Calculated properties

r2SCAN run on tetragonal intermetallic Mg5Zr in P4/mmm finished: states at the Fermi level = 0.42 per eV per atom
r2SCAN run on Ru2Ga13 in P-1 finished: states at the Fermi level = 0.25 per eV per atom
r2SCAN run on monoclinic barium calcium platinum oxide (Ba3CaPt2O9) in C2/c finished: states at the Fermi level = 0.44 per eV per atom
r²SCAN+rVV10 run on rock-salt LaSb in Fm-3m finished: states at the Fermi level = 0.072 per eV per atom
r2SCAN run on tetragonal zirconium nitride (Zr4N5) in I4/m finished: states at the Fermi level = 0.19 per eV per atom
r2SCAN run on orthorhombic intermetallic YSc2Ru in Cmcm finished: states at the Fermi level = 0.91 per eV per atom
r2SCAN run on orthorhombic praseodymium rhodium germanide (Pr2Rh3Ge5) in Ibam finished: states at the Fermi level = 0.42 per eV per atom
r2SCAN run on HfZr2TiN in P4/mmm finished: states at the Fermi level = 0.58 per eV per atom
r2SCAN run on orthorhombic intermetallic La3Cu2Zn3 in Cmcm finished: states at the Fermi level = 0.71 per eV per atom
r2SCAN run on orthorhombic hafnium aluminum silicide (Hf2AlSi) in Amm2 finished: states at the Fermi level = 0.47 per eV per atom
r²SCAN+rVV10 run on monoclinic potassium protactinium iodide (K2PaI8) in C2/m finished: states at the Fermi level = 0.22 per eV per atom
r2SCAN run on tetragonal intermetallic LaAlSn2 in P4/mmm finished: states at the Fermi level = 0.43 per eV per atom
r2SCAN run on Zr3RuGa3 in C2/m finished: states at the Fermi level = 0.65 per eV per atom
r2SCAN run on rhombohedral barium magnesium gold silicide (Ba2MgAu6Si) in R-3m finished: states at the Fermi level = 0.38 per eV per atom
r2SCAN run on cubic intermetallic CoNiZnAl in F-43m finished: states at the Fermi level = 0.26 per eV per atom
r2SCAN run on trigonal silver manganese iridium oxide (AgMnIrO6) in P-31c finished: states at the Fermi level = 0.26 per eV per atom